DFT results

## CuPbSb (P213)
GGA-PBEsol results
K_0: 63 GPa